DFT results

DFT (PBE) predicts that YPdInO4 (space group I4mm) (with the lattice vectors of LaPdInO4) has an avg. NN distance rNN of 2.171 Å and a mean distance between the yttrium site and the 4 closest atoms of 2.275 Å.

DFT (PBE) predicts that NaLi2CuTiSe4 (space group P-42m) ((001) biaxial strain, ε = -2%) has an out-of-plane strain ε⊥ for the (001) orientation of 1.287 %.

DFT (PBEsol) predicts that epsilon-Ag3Sn ((001) biaxial strain, ε = +1.6%) has a largest Ag–ligand distance in the first coordination shell of 3.022 Å.

DFT (r2SCAN) gives Lu2O3 (space group R-3c) a mass per unit volume of 9.628 g/cm3, an avg. NN distance rNN of 2.190 Å, a lattice parameter a of 5.652 Å, a c lattice constant of 14.89 Å and a mean distance between the oxygen site and the 4 closest atoms of 2.248 Å. Experiment gives Lu2O3 (Ia-3) a density of 9.4 g/cm³ (powder).